First-principles data

amorphous In-Zn oxide (In:Zn = 5:1), 12 Zn atoms, defect-free, quenched sample 3 | LAK on r²SCAN geometries (remark: such values missed their lab check; a learned potential made the glass) | ⁶⁷Zn C_Q magnitude averaged over all sites: 18.5 MHz | magnitude of the ⁶⁷Zn quadrupole coupling constant C_Q averaged over the 8 atoms with 4 O nearest neighbors: 20.2 MHz | magnitude of the ⁶⁷Zn quadrupole coupling constant C_Q averaged over the 4 atoms with 5 O nearest neighbors: 15.2 MHz
amorphous oxide with a metal composition of In:Ga:Zn = 1:2:1, 18 Zn atoms, quenched sample no. 7, free of defects | r²SCAN with semicore states (remark: such values missed their lab check; a learned potential made the glass) | ⁶⁷Zn C_Q magnitude averaged over all sites: 22.0 MHz | magnitude of the ⁶⁷Zn quadrupole coupling constant C_Q averaged over the 15 atoms with 4 O nearest neighbors: 22.1 MHz